Computed values

Calculations on dichlorobis(cyclopentadienyl)hafnium adsorbed on NH2/NH3-terminated AlN(0001), with NH2 on 3/4 and NH3 on 1/4 of the topmost Al atoms (in-plane cell area 1.00 nm²) with transition-state theory on rev-vdW-DF2//r²SCAN+rVV10 (remark: not checked against measurements; the polar slab has an unscreened field) yield an Arrhenius activation energy E_a,des for desorption of the intact molecule, T = 250 °C of 0.53 eV, a log10(k_des/s⁻¹) for molecular desorption at 150 °C of 11.2 and a log10(k_des/s⁻¹) for molecular desorption at 250 °C of 12.4. Calculations on a free pair of neutral carbon and tantalum atoms (zero of energy at infinitely separated atoms, lowest electronic state obtained) with scalar-relativistic r²SCAN (remark: not checked against measurements; lacks spin-orbit coupling, which matters here) yield an interaction energy at a separation of 1.4 Å of -1.352 eV and an interaction energy at a separation of 1.5 Å of -3.700 eV. Calculations on the reaction SiH2Cl2(g) + H* → SiH2Cl* + HCl(g) (exchange with a surface group; the two bonds swap partners) at a surface Ge atom on H-covered Ge(110) (1.36 nm² cell) with RPBE//r²SCAN+rVV10 (remark: not checked against measurements) yield an energy barrier measured from the adsorbed state of 2.36 eV, a ΔE‡ measured from the infinitely separated reactants of 2.50 eV, a barrier for the back reaction of the adsorbed products of 1.61 eV and an overall reaction barrier, maximum energy rise from any state to a subsequent state, including product desorption of 2.50 eV. Calculations on the reaction HfCl4 → HfCl3* + Cl* at a full inhibitor layer of 3-hexyne (bound by hexyne → C6H9* + ½ H2; 3.4 per nm²) on bare W(110) surface (in-plane cell area 1.48 nm²) with r²SCAN+rVV10 yield a Hf–Cl distance of the forming or breaking bond in the activated complex of 3.20 angstrom and a Cl–W distance of the forming or breaking bond in the activated complex of 2.49 angstrom. With DFT-r2SCAN, we obtain for tungsten impurity at the (11-22)[1-100] symmetric tilt boundary in hexagonal close-packed ruthenium (substitutional at a Ru site 2.3 Å from the GB plane, one solute per 0.95 nm²) (remark: this method missed its lab check) a segregation energy relative to a substitutional site in bulk Ru (negative = favorable segregation) of -0.09 eV. Calculations on a complex of a Mg atom occupying an Al lattice site and H at an interstitial site (Mg_Al–H_i) in alpha-alumina [R-3c, No. 167] (charge +1, spin 1/2, about C1 symmetry, nucleus: Al with 6 O at 1.85 to 1.95 Å, 1.92 Å from the atom with the most spin) with PBEsol on HSE06 geometries (remark: this charge is never the stable one; the isotropic part lacks core polarization) yield an isotropic ²⁷Al HFCC of -13.5 MHz and a ²⁷Al dipolar hyperfine coupling b (A_∥ = a_iso + 2b) of 0.74 MHz. With harmonic transition-state theory on optB88-vdW//rev-vdW-DF2, we obtain for the reaction CH3NH2* → CH2NH2* + H* on Co(0001) (remark: the same calculation in rev-vdW-DF2 missed its lab check on barriers) a log10 of the rate constant of the forward reaction in s⁻¹ at 200 °C of 3.0, a log10 of the rate constant of the forward reaction in s⁻¹ at 300 °C of 4.6, a log10 of the rate constant of the forward reaction in s⁻¹ at 400 °C of 5.8, a log10(k_rev/s⁻¹) at 300 °C, per site at unit coverages of 5.5 and a reactive sticking coefficient at 300 °C (log10) of -3.1. With transition-state theory on ωB97M-V//r²SCAN+rVV10, we obtain for the reaction MoO2Cl2 → MoO2Cl2* (in which the surface's O-Si bond parts) at a full inhibitor layer of butanethiol (bound by BuSH → C4H9S* + H*; 0.7 per nm²) on amorphous SiO2 after drying, with exposed, strained Si and a free OH coverage of 1.4 per nm² (A = 1.45 nm², P = 10 Pa) (remark: not checked against measurements; an unconfirmed saddle; one patch of a glass that a learned potential made; the slab has a lower form; with estimated vibrations) an activation energy for reaction out of the adsorbed state from the Arrhenius equation at 400 °C of 0.23 eV, a log10 k_fwd (k_fwd in s⁻¹, adsorbed reactant) at 400 °C of 10.1, a common logarithm of the rate coefficient for the reverse process (per second) at 400 °C of 6.0 and a log10(r_fwd / s⁻¹) per site at 400 °C, reverse reaction neglected of 2.2. With r²SCAN + T-matrix and Boltzmann transport, we obtain for a Sn atom occupying a Zr lattice site (Sn_Zr) in monoclinic zirconia (defect charge q = 0, orientation-averaged) (remark: this method missed its lab check; the host's anharmonic force constants fit less well than usual) a defect concentration at which κ_latt(300 K) is 10% below its defect-free value of 1.2e+20 cm⁻³. With DFT-r2SCAN, we obtain for Cl diffusing interstitially in GaN (gallium nitride) (path: the lowest for long-range travel, charge +1) (remark: a rival form or path lies close; not checked against measurements) a migration volume ΔV_m = ∂E_m/∂P of 1.7 Å³, a biaxial strain sensitivity of the activation energy for migration, (001) plane, tension positive of -215 meV/%, a min. dE_m/dε over orientations (uniaxial stress ∥ [100], tensile ε > 0) of -118 meV/% and a largest (most positive) strain coefficient of the migration energy among orientations, under uniaxial tension along [100] of 18 meV/%. Calculations on gaseous SrCp2 (name: bis(cyclopentadienyl)strontium) with ωB97M-V//ωB97X-D3(BJ) yield an energy of the relaxed cation relative to the cation at the neutral geometry of -0.52 eV. Calculations on a C atom (in CH3; bonded to 3 H, and to 3 Rh of the surface) of the adsorbed product of the step InMe3 → InMe2* + Me* on pristine Rh(111) (θ = 1.01 nm⁻²) with RPBE ΔSCF on r²SCAN+rVV10 geometries (remark: not checked against measurements; the product may have lower forms) yield a C 1s core-level shift relative to C bonded to 3 H and In in gas-phase InMe3, with the work function of the adsorbate-free surface added of -0.31 eV. With ωB97M-V/SMD//B3LYP-D4, we obtain for the first intermediate in the aqueous cleavage of the Si-Si bond of Si(OSiH3)(SiH3)(OH)-SiH3 (a cluster model of silicon with oxygen) by OH⁻ (3 further explicit waters, etchant at 1 mol/L, associative path; at this point: adduct) a Si–Si(leaving group) Wiberg bond index of 0.90, an IAO-derived charge of the silicon center of 1.12 e and a leaving-silicon IAO charge of 0.28 e. With RPBE, we obtain for Cu substituting for Al at the Σ9 (221)[1-10] symmetric tilt grain boundary in CsCl-type NiAl (one solute atom per 0.74 nm²) (remark: not checked against measurements) a ΔE_seg for the lowest-energy segregation site, bulk NiAl substitutional reference (negative = attractive) of -0.11 eV. With r²SCAN + transition-state theory with r²SCAN vibrations, we obtain for CuAl [C2/m] (0.2 at.% excess Cu, cell with β = 125°) (remark: this method missed its lab check on diffusion in compounds; leaves out a mechanism that could be faster; a lower path may exist) an E_a of the formula-unit net-transport diffusivity (not tracer) at 300 °C, ∥ a of 2.01 eV, a lg(D_∥a/(cm²/s)) for net, non-tracer transport of complete formula units, T = 100 °C of -27.4, a lg(D_∥a/(cm²/s)) for net, non-tracer transport of complete formula units, T = 300 °C of -17.8, a lg(D_∥a/(cm²/s)) for net, non-tracer transport of complete formula units, T = 400 °C of -15.2, a D_0 for net transport of whole formula units (not tracer), ∥ a of 0.9 cm²/s and an activation volume of the non-tracer, net-transport diffusivity of entire formula units in the [100] direction of 0.75 atomic volumes. With optB88-vdW//r²SCAN+rVV10, we obtain for bis(ethylcyclopentadienyl)ruthenium adsorbed on a full inhibitor layer of methanesulfonic acid (bound by MeSO3H + NH2* → CH3SO3* + NH3; 3.4 per nm²) on amorphous Si3N4 with 4.3 NH2 and 4.3 NH per nm² (1.16 nm² cell) (remark: not checked against measurements; one patch of a glass that a learned potential made; the slab has a lower form) an energy of molecular adsorption, with negative values meaning bound of -0.99 eV. Calculations on gaseous RuOBr⁻ (quintet, anion of: bromooxoruthenium) with B2GP-PLYP-D3(BJ)//ωB97X-D3(BJ) yield a triplet energy relative to the quintet (without ZPE) of 0.39 eV. Calculations on an O atom (bonded to 3 In and 1 Zn at 1.91 to 2.27 Å) in amorphous In-Zn oxide (In:Zn = 2:1) (defect-free, quenched sample 2) with r²SCAN with semicore states (remark: such values missed their lab check; a learned potential made the glass) yield a C_Q (e²qQ/h) of ¹⁷O of -1.78 MHz. Calculations on the formation of H2O and S(GeH3)(OGeH2OH) from H2O2 and S(GeH3)(GeH2OH) in aqueous solution (1 molar in pure water, molecules treated as undissociated, explicit solvent omitted) with ωB97M-V/SMD//B3LYP-D4 (remark: checked against only a few measurements) yield a free-energy change ΔG from reactants to products at 25 °C of -175.1 kJ mol⁻¹ and a change in electronic energy on reaction of -188.7 kJ mol⁻¹. With DFT-r2SCAN, we obtain for a Co atom occupying a C lattice site (Co_C) in cubic TiC (titanium carbide) [Fm-3m, No. 225] (remark: not checked against measurements) a Co impurity formation energy, referenced to bulk Co and diamond of 4.32 eV. Calculations on As at an interstitial site (As_i) in trigonal tellurium with DD-RSH-CAM (remark: an unsure finite-size correction; a lower state may be missing; spin-orbit coupling matters here, and is left out; a charge may not be stable; this method missed its lab check) yield a transition level ε(+1/0) measured from the VBM of 0.27 eV, a transition level ε(+1/0) measured down from the CBM of 0.17 eV, a transition level ε(0/-1) measured from the VBM of 0.29 eV and a transition level ε(0/-1) measured down from the CBM of 0.15 eV. Calculations on MoO2Cl2 adsorbed on a full inhibitor layer of butanoic acid (bound by nPrCOOH → C4H7O* + O* + ½ H2; 3.9 per nm²), less one molecule per cell, on bare Mo(110) surface (in-plane cell area 1.54 nm²) with rev-vdW-DF2//r²SCAN+rVV10 (remark: not checked against measurements) yield an energy of molecular adsorption, with negative values meaning bound of -2.35 eV. With HSE06 on r²SCAN geometries, we obtain for an O atom (bonded to 1 In, 2 Ga and 1 Zn at 1.88 to 2.14 Å) in amorphous InGaZnO4 (melt-quench model no. 8, without defects) (remark: such values missed their lab check; a learned potential made the glass) a C_Q (e²qQ/h) of ¹⁷O of -2.00 MHz. Calculations on a K-for-Ti substitution in rutile TiO2 [P4_2/mnm] with r²SCAN with HSE06 band edges yield a highest thermodynamically stable charge state of 1 e and a lowest charge state that is stable of -3 e. With r²SCAN-D4//ωB97X-D3(BJ), we obtain for the gas-phase dissociative electron attachment e⁻ + MoO2Cl(NEtMe) → MoO2(NEtMe)⁻ + Cl (remark: not checked against measurements) a thermochemical onset at 0 K of 3.12 eV. Calculations on gaseous AlMe3(PH3)⁻ (doublet, anion of: trimethyl(phosphine)aluminium) with ωB97X-D3(BJ) (remark: the ion is at best metastable) yield a zero-point vibrational energy (ZPVE) of 3.463 eV. With DFT-r2SCAN, we obtain for H at an interstitial site (H_i) in hexagonal Zr (zirconium) [P63/mmc, No. 194] (most stable site without zero-point energy, H next to 4 Zr, H taken from H2 gas) an energy of solution ΔE_sol (ZPE not included) of -0.55 eV. Calculations on α-PbO2-type TiO2 with 2 Y for Ti and 2 F for O in 8 formula units (lowest arrangement found, stress-free) with r²SCAN+rVV10 (remark: this method missed its lab check; the rutile cell is partly reconstructed; the α-PbO2-type cell is partly reconstructed; these methods wrongly put other TiO2 phases below rutile; the α-PbO2-type cell's phonons weren't tested) yield an E_rel (rutile reference) of -219.4 meV per formula unit. With r²SCAN+rVV10, we obtain for octafluorocyclobutane adsorbed on a free monolayer of MoS2 (adsorbed without dissociation, 0.72/nm²) a shortest non-bonded adsorbate F to surface S distance of 3.28 angstrom. Calculations on the etch step *TaCl3 + *Cl → TaCl4(g) (the Ta is an adatom, and takes Cl from the terrace) on Ta(110) + 0.8 Cl nm⁻² (terrace) (1.23 nm² slab cell) with RPBE//r²SCAN+rVV10 (remark: not checked against measurements; a higher saddle may lie on the way; the open-shell product is less sure) yield an overall activation energy with desorption included, taken as the largest climb from any state to a later one of 3.11 eV. With r²SCAN ΔSCF on HSE06 geometries, we obtain for an O atom (bonded to 4 Al at 1.85 to 1.98 Å; 4.0 Å from the defect's centre; 1.1 Å into the amorphous Al2O3 from the interface) at an O vacancy (charge +2; 5.1 Å into the amorphous Al2O3 from the interface) in a stack of all-amorphous Al2O3-on-InGaZnO4 stack (remark: atoms' shifts narrowly missed their lab check; one small model of the interface; includes a wider rearrangement of the stack; not converged with the cell's size) a defect-induced shift in the O 1s binding energy of the same atom of 1.56 eV. Calculations on the gas-phase reaction SnMe3F → SnMe2F + Me with CCSD(T)//PBE0-D3(BJ) yield a bond-breaking enthalpy at 298 K of 295.0 kJ mol⁻¹.